Computed values

an O vacancy in amorphous InGaZnO4 (cooled at 270 K/ps) (168-atom sample no. 6) was studied in r²SCAN + transition-state theory (remark: a learned potential made the glass; not checked against measurements), where its log10 of the effective defect diffusivity in cm²/s at 100 °C, Fermi level at the conduction band minimum, including trapping at charge 0 equals -18.9, its log10 of the effective defect diffusivity in cm²/s at 200 °C, Fermi level at the conduction band minimum, including trapping at charge 0 equals -14.9, its log10 of the effective defect diffusivity in cm²/s at 300 °C, Fermi level at the conduction band minimum, including trapping at charge 0 equals -12.4 and its log10 of the effective defect diffusivity in cm²/s at 400 °C, Fermi level at the conduction band minimum, including trapping at charge 0 equals -10.7.

H interstitial in amorphous In-Ga-Zn-O (In:Ga:Zn = 10:1:1) (independent structural model 7 with 177 atoms) was studied in HISS + transition-state theory with r²SCAN prefactors (remark: a learned potential made the glass; the activation energy is too high, to judge by measurements), where its base-10 logarithm of the defect diffusivity in cm²/s at 100 °C in the +1 charge state equals -21.3, its base-10 logarithm of the defect diffusivity in cm²/s at 200 °C in the +1 charge state equals -17.1, its base-10 logarithm of the defect diffusivity in cm²/s at 300 °C in the +1 charge state equals -14.2 and its base-10 logarithm of the defect diffusivity in cm²/s at 400 °C in the +1 charge state equals -12.2.

hydrogen interstitial defect in a-In-Zn-O, In/Zn = 1/1 (averaged over samples) was studied in r²SCAN + transition-state theory (remark: a learned potential made the glass; the activation energy is too high, to judge by measurements), where its base-10 logarithm of the defect diffusivity in cm²/s at 100 °C in the +1 charge state equals -17.3, its base-10 logarithm of the defect diffusivity in cm²/s at 200 °C in the +1 charge state equals -14.0, its base-10 logarithm of the defect diffusivity in cm²/s at 300 °C in the +1 charge state equals -11.9 and its base-10 logarithm of the defect diffusivity in cm²/s at 400 °C in the +1 charge state equals -10.4.

Within DD-PBE0 + transition-state theory with r²SCAN prefactors, oxygen vacancy in amorphous In–Ga–Zn–O (In:Ga:Zn = 1:3:6) (independent structural model 3 with 154 atoms) (remark: a learned potential made the glass; not checked against measurements; the highest saddle's energy is only estimated) is found to have a base-10 logarithm of the defect diffusivity in cm²/s at 100 °C in the +2 charge state of -21.9, a base-10 logarithm of the defect diffusivity in cm²/s at 200 °C in the +2 charge state of -17.5, a base-10 logarithm of the defect diffusivity in cm²/s at 300 °C in the +2 charge state of -14.6 and a base-10 logarithm of the defect diffusivity in cm²/s at 400 °C in the +2 charge state of -12.6.

Within HSE06 + transition-state theory with r²SCAN prefactors, a-In2O3:H_i (independent structural model 2 with 180 atoms) (remark: a learned potential made the glass; the activation energy is too high, to judge by measurements) is found to have a base-10 logarithm of the defect diffusivity in cm²/s at 100 °C in the +1 charge state of -17.7, a base-10 logarithm of the defect diffusivity in cm²/s at 200 °C in the +1 charge state of -14.3, a base-10 logarithm of the defect diffusivity in cm²/s at 300 °C in the +1 charge state of -12.1 and a base-10 logarithm of the defect diffusivity in cm²/s at 400 °C in the +1 charge state of -10.6.

Within HSE06 + transition-state theory with r²SCAN prefactors, H interstitial in amorphous In-Ga-Zn-O (In:Ga:Zn = 1:1:2) (independent structural model 7 with 162 atoms) (remark: a learned potential made the glass; the activation energy is too high, to judge by measurements; corrected for the glass's own relaxation) is found to have a base-10 logarithm of the defect diffusivity in cm²/s at 100 °C in the +1 charge state of -18.4, a base-10 logarithm of the defect diffusivity in cm²/s at 200 °C in the +1 charge state of -14.7, a base-10 logarithm of the defect diffusivity in cm²/s at 300 °C in the +1 charge state of -12.3 and a base-10 logarithm of the defect diffusivity in cm²/s at 400 °C in the +1 charge state of -10.6.

H interstitial in amorphous In-Ga-Zn-O (In:Ga:Zn = 2:1:3) (averaged over samples) was studied in DD-PBE0 + transition-state theory with r²SCAN prefactors (remark: a learned potential made the glass; the activation energy is too high, to judge by measurements), where its log10 of the effective defect diffusivity in cm²/s at 100 °C, Fermi level at the conduction band minimum, including trapping at charge -1 equals -19.5, its log10 of the effective defect diffusivity in cm²/s at 200 °C, Fermi level at the conduction band minimum, including trapping at charge -1 equals -15.6, its log10 of the effective defect diffusivity in cm²/s at 300 °C, Fermi level at the conduction band minimum, including trapping at charge -1 equals -13.1 and its log10 of the effective defect diffusivity in cm²/s at 400 °C, Fermi level at the conduction band minimum, including trapping at charge -1 equals -11.3.

oxygen vacancy in amorphous mixed In–Ga oxide, metal ratio In:Ga = 1:2 (independent structural model 8 with 180 atoms) was studied in HSE06 (relaxed in HSE06) + transition-state theory with r²SCAN prefactors (remark: a learned potential made the glass; not checked against measurements; corrected for the glass's own relaxation; a lower path may be missing), where its log10 of the effective defect diffusivity in cm²/s at 100 °C, Fermi level at the conduction band minimum, including trapping at charge 0 equals -28.0, its log10 of the effective defect diffusivity in cm²/s at 200 °C, Fermi level at the conduction band minimum, including trapping at charge 0 equals -22.1, its log10 of the effective defect diffusivity in cm²/s at 300 °C, Fermi level at the conduction band minimum, including trapping at charge 0 equals -18.2 and its log10 of the effective defect diffusivity in cm²/s at 400 °C, Fermi level at the conduction band minimum, including trapping at charge 0 equals -15.5.

oxygen vacancy in amorphous In–Ga–Zn–O (In:Ga:Zn = 3:2:1) (independent structural model 5 with 174 atoms) was studied in HSE06 (relaxed in HSE06) + transition-state theory with r²SCAN prefactors (remark: a learned potential made the glass; not checked against measurements), where its log10 of the effective defect diffusivity in cm²/s at 100 °C, Fermi level at the conduction band minimum, including trapping at charge 0 equals -19.3, its log10 of the effective defect diffusivity in cm²/s at 200 °C, Fermi level at the conduction band minimum, including trapping at charge 0 equals -15.5, its log10 of the effective defect diffusivity in cm²/s at 300 °C, Fermi level at the conduction band minimum, including trapping at charge 0 equals -13.0 and its log10 of the effective defect diffusivity in cm²/s at 400 °C, Fermi level at the conduction band minimum, including trapping at charge 0 equals -11.2.

H interstitial in amorphous In-Ga-Zn-O (In:Ga:Zn = 1:3:2) (independent structural model 8 with 168 atoms) was studied in HSE06 + transition-state theory with r²SCAN prefactors (remark: a learned potential made the glass; the activation energy is too high, to judge by measurements), where its base-10 logarithm of the defect diffusivity in cm²/s at 100 °C in the +1 charge state equals -17.0, its base-10 logarithm of the defect diffusivity in cm²/s at 200 °C in the +1 charge state equals -13.7, its base-10 logarithm of the defect diffusivity in cm²/s at 300 °C in the +1 charge state equals -11.6 and its base-10 logarithm of the defect diffusivity in cm²/s at 400 °C in the +1 charge state equals -10.1.

Within HISS + transition-state theory with r²SCAN prefactors, oxygen vacancy in amorphous mixed Ga–Zn oxide, metal ratio Ga:Zn = 5:1 (averaged over samples) (remark: a learned potential made the glass; not checked against measurements) is found to have a base-10 logarithm of the defect diffusivity in cm²/s at 100 °C in the +2 charge state of -24.4, a base-10 logarithm of the defect diffusivity in cm²/s at 200 °C in the +2 charge state of -19.5, a base-10 logarithm of the defect diffusivity in cm²/s at 300 °C in the +2 charge state of -16.3 and a base-10 logarithm of the defect diffusivity in cm²/s at 400 °C in the +2 charge state of -14.0.

oxygen vacancy in amorphous In–Ga–Zn–O (In:Ga:Zn = 1:1:4) (independent structural model 3 with 156 atoms) was studied in HSE06 + transition-state theory with r²SCAN prefactors (remark: a learned potential made the glass; not checked against measurements; the highest saddle's energy is only estimated), where its base-10 logarithm of the defect diffusivity in cm²/s at 100 °C in the +2 charge state equals -20.6, its base-10 logarithm of the defect diffusivity in cm²/s at 200 °C in the +2 charge state equals -16.6, its base-10 logarithm of the defect diffusivity in cm²/s at 300 °C in the +2 charge state equals -14.0 and its base-10 logarithm of the defect diffusivity in cm²/s at 400 °C in the +2 charge state equals -12.1.

Within r²SCAN + transition-state theory, oxygen vacancy in amorphous In–Ga–Zn–O (In:Ga:Zn = 2:1:2) (averaged over samples) (remark: a learned potential made the glass; not checked against measurements) is found to have a base-10 logarithm of the defect diffusivity in cm²/s at 100 °C in the +2 charge state of -20.6, a base-10 logarithm of the defect diffusivity in cm²/s at 200 °C in the +2 charge state of -16.7, a base-10 logarithm of the defect diffusivity in cm²/s at 300 °C in the +2 charge state of -14.1 and a base-10 logarithm of the defect diffusivity in cm²/s at 400 °C in the +2 charge state of -12.3.

Within HISS + transition-state theory with r²SCAN prefactors, an O vacancy in amorphous Ga2O3 (180-atom sample no. 4) (remark: a learned potential made the glass; not checked against measurements; corrected for the glass's own relaxation; a lower path may be missing) is found to have a log10 of the effective defect diffusivity in cm²/s at 100 °C, Fermi level at the conduction band minimum, including trapping at charge 0 of -39.9, a log10 of the effective defect diffusivity in cm²/s at 200 °C, Fermi level at the conduction band minimum, including trapping at charge 0 of -31.5, a log10 of the effective defect diffusivity in cm²/s at 300 °C, Fermi level at the conduction band minimum, including trapping at charge 0 of -26.0 and a log10 of the effective defect diffusivity in cm²/s at 400 °C, Fermi level at the conduction band minimum, including trapping at charge 0 of -22.1.

Within HISS + transition-state theory with r²SCAN prefactors, H interstitial in amorphous In-Ga-Zn-O (In:Ga:Zn = 2:2:1) (independent structural model 5 with 168 atoms) (remark: a learned potential made the glass; the activation energy is too high, to judge by measurements) is found to have a base-10 logarithm of the defect diffusivity in cm²/s at 100 °C in the +1 charge state of -20.5, a base-10 logarithm of the defect diffusivity in cm²/s at 200 °C in the +1 charge state of -16.4, a base-10 logarithm of the defect diffusivity in cm²/s at 300 °C in the +1 charge state of -13.6 and a base-10 logarithm of the defect diffusivity in cm²/s at 400 °C in the +1 charge state of -11.7.

oxygen vacancy in amorphous mixed In–Ga oxide, metal ratio In:Ga = 3:1 (averaged over samples) was studied in HISS + transition-state theory with r²SCAN prefactors (remark: a learned potential made the glass; not checked against measurements), where its base-10 logarithm of the defect diffusivity in cm²/s at 100 °C in the +2 charge state equals -22.8, its base-10 logarithm of the defect diffusivity in cm²/s at 200 °C in the +2 charge state equals -18.1, its base-10 logarithm of the defect diffusivity in cm²/s at 300 °C in the +2 charge state equals -15.2 and its base-10 logarithm of the defect diffusivity in cm²/s at 400 °C in the +2 charge state equals -13.1.

Within DD-PBE0 + transition-state theory with r²SCAN prefactors, interstitial H in amorphous In-Ga-Zn oxide (In:Ga:Zn = 5:1:3) (168-atom sample no. 6) (remark: a learned potential made the glass; the activation energy is too high, to judge by measurements) is found to have a base-10 logarithm of the defect diffusivity in cm²/s at 100 °C in the +1 charge state of -19.0, a base-10 logarithm of the defect diffusivity in cm²/s at 200 °C in the +1 charge state of -15.2, a base-10 logarithm of the defect diffusivity in cm²/s at 300 °C in the +1 charge state of -12.7 and a base-10 logarithm of the defect diffusivity in cm²/s at 400 °C in the +1 charge state of -10.9.

oxygen vacancy in amorphous mixed In–Ga oxide, metal ratio In:Ga = 1:5 (independent structural model 8 with 180 atoms) was studied in HISS + transition-state theory with r²SCAN prefactors (remark: a learned potential made the glass; not checked against measurements), where its base-10 logarithm of the defect diffusivity in cm²/s at 100 °C in the +2 charge state equals -21.8, its base-10 logarithm of the defect diffusivity in cm²/s at 200 °C in the +2 charge state equals -17.5, its base-10 logarithm of the defect diffusivity in cm²/s at 300 °C in the +2 charge state equals -14.6 and its base-10 logarithm of the defect diffusivity in cm²/s at 400 °C in the +2 charge state equals -12.7.

Within HISS + transition-state theory with r²SCAN prefactors, oxygen vacancy in amorphous mixed In–Zn oxide, metal ratio In:Zn = 1:2 (independent structural model 2 with 156 atoms) (remark: a learned potential made the glass; not checked against measurements; corrected for the glass's own relaxation) is found to have a log10 of the effective defect diffusivity in cm²/s at 300 °C, Fermi level at the conduction band minimum, including trapping at charge 0 of -11.0 and a log10 of the effective defect diffusivity in cm²/s at 400 °C, Fermi level at the conduction band minimum, including trapping at charge 0 of -9.5.

an O vacancy in amorphous Ga-Zn oxide (Ga:Zn = 2:1) (168-atom sample no. 8) was studied in DD-PBE0 + transition-state theory with r²SCAN prefactors (remark: a learned potential made the glass; not checked against measurements; corrected for the glass's own relaxation), where its log10 of the effective defect diffusivity in cm²/s at 100 °C, Fermi level at the conduction band minimum, including trapping at charge 0 equals -49.7, its log10 of the effective defect diffusivity in cm²/s at 200 °C, Fermi level at the conduction band minimum, including trapping at charge 0 equals -39.4, its log10 of the effective defect diffusivity in cm²/s at 300 °C, Fermi level at the conduction band minimum, including trapping at charge 0 equals -32.7 and its log10 of the effective defect diffusivity in cm²/s at 400 °C, Fermi level at the conduction band minimum, including trapping at charge 0 equals -28.1.

hydrogen interstitial defect in a-Ga-Zn-O, Ga/Zn = 1/2 (independent structural model 5 with 156 atoms) was studied in HSE06 + transition-state theory with r²SCAN prefactors (remark: a learned potential made the glass; the activation energy is too high, to judge by measurements), where its log10 of the effective defect diffusivity in cm²/s at 100 °C, Fermi level at the conduction band minimum, including trapping at charge -1 equals -20.3, its log10 of the effective defect diffusivity in cm²/s at 200 °C, Fermi level at the conduction band minimum, including trapping at charge -1 equals -16.4, its log10 of the effective defect diffusivity in cm²/s at 300 °C, Fermi level at the conduction band minimum, including trapping at charge -1 equals -13.9 and its log10 of the effective defect diffusivity in cm²/s at 400 °C, Fermi level at the conduction band minimum, including trapping at charge -1 equals -12.1.

Within DD-PBE0 + transition-state theory with r²SCAN prefactors, oxygen vacancy in amorphous In–Ga–Zn–O (In:Ga:Zn = 2:1:1) (averaged over samples) (remark: a learned potential made the glass; not checked against measurements) is found to have a log10 of the effective defect diffusivity in cm²/s at 100 °C, Fermi level at the conduction band minimum, including trapping at charge 0 of -21.2, a log10 of the effective defect diffusivity in cm²/s at 200 °C, Fermi level at the conduction band minimum, including trapping at charge 0 of -16.9, a log10 of the effective defect diffusivity in cm²/s at 300 °C, Fermi level at the conduction band minimum, including trapping at charge 0 of -14.2 and a log10 of the effective defect diffusivity in cm²/s at 400 °C, Fermi level at the conduction band minimum, including trapping at charge 0 of -12.3.

Within HSE06 + transition-state theory with r²SCAN prefactors, hydrogen interstitial defect in a-In-Zn-O, In/Zn = 5/1 (independent structural model 2 with 174 atoms) (remark: a learned potential made the glass; the activation energy is too high, to judge by measurements) is found to have a base-10 logarithm of the defect diffusivity in cm²/s at 100 °C in the +1 charge state of -15.5, a base-10 logarithm of the defect diffusivity in cm²/s at 200 °C in the +1 charge state of -12.5, a base-10 logarithm of the defect diffusivity in cm²/s at 300 °C in the +1 charge state of -10.6 and a base-10 logarithm of the defect diffusivity in cm²/s at 400 °C in the +1 charge state of -9.2.

oxygen vacancy in amorphous In–Ga–Zn–O (In:Ga:Zn = 2:3:1) (averaged over samples) was studied in DD-PBE0 + transition-state theory with r²SCAN prefactors (remark: a learned potential made the glass; not checked against measurements), where its log10 of the effective defect diffusivity in cm²/s at 100 °C, Fermi level at the conduction band minimum, including trapping at charge 0 equals -28.5, its log10 of the effective defect diffusivity in cm²/s at 200 °C, Fermi level at the conduction band minimum, including trapping at charge 0 equals -22.6, its log10 of the effective defect diffusivity in cm²/s at 300 °C, Fermi level at the conduction band minimum, including trapping at charge 0 equals -18.8 and its log10 of the effective defect diffusivity in cm²/s at 400 °C, Fermi level at the conduction band minimum, including trapping at charge 0 equals -16.0.

hydrogen interstitial defect in a-In-Zn-O, In/Zn = 2/1 (averaged over samples) was studied in r²SCAN + transition-state theory (remark: a learned potential made the glass; the activation energy is too high, to judge by measurements), where its base-10 logarithm of the defect diffusivity in cm²/s at 100 °C in the +1 charge state equals -18.6, its base-10 logarithm of the defect diffusivity in cm²/s at 200 °C in the +1 charge state equals -15.0, its base-10 logarithm of the defect diffusivity in cm²/s at 300 °C in the +1 charge state equals -12.6 and its base-10 logarithm of the defect diffusivity in cm²/s at 400 °C in the +1 charge state equals -11.0.

an O vacancy in amorphous Ga-Zn oxide (Ga:Zn = 1:1) (162-atom sample no. 4) was studied in HSE06 (relaxed in HSE06) + transition-state theory with r²SCAN prefactors (remark: a learned potential made the glass; not checked against measurements; corrected for the glass's own relaxation), where its base-10 logarithm of the defect diffusivity in cm²/s at 100 °C in the +2 charge state equals -26.1, its base-10 logarithm of the defect diffusivity in cm²/s at 200 °C in the +2 charge state equals -20.8, its base-10 logarithm of the defect diffusivity in cm²/s at 300 °C in the +2 charge state equals -17.3 and its base-10 logarithm of the defect diffusivity in cm²/s at 400 °C in the +2 charge state equals -15.0.

oxygen vacancy in amorphous In–Ga–Zn–O (In:Ga:Zn = 5:1:6) (independent structural model 3 with 162 atoms) was studied in HISS + transition-state theory with r²SCAN prefactors (remark: a learned potential made the glass; not checked against measurements; the highest saddle's energy is only estimated; corrected for the glass's own relaxation), where its base-10 logarithm of the defect diffusivity in cm²/s at 100 °C in the +2 charge state equals -22.2, its base-10 logarithm of the defect diffusivity in cm²/s at 200 °C in the +2 charge state equals -18.0, its base-10 logarithm of the defect diffusivity in cm²/s at 300 °C in the +2 charge state equals -15.3 and its base-10 logarithm of the defect diffusivity in cm²/s at 400 °C in the +2 charge state equals -13.4.